a single Cu atom adsorbed on Nb(110) was studied in r2SCAN+rVV10, where its nearest-neighbor Nb distance at the saddle point of the minimum-barrier hop equals 2.52 angstrom, its adatom z coordinate at the saddle point of the easiest hop, with the clean surface's topmost atom at z = 0 equals 1.97 angstrom, its Bader charge at the transition state of the lowest-barrier hop equals -0.46 e and its unsigned Hirshfeld spin moment of the adatom in the transition state for the easiest hop equals 0.00 Bohr magnetons.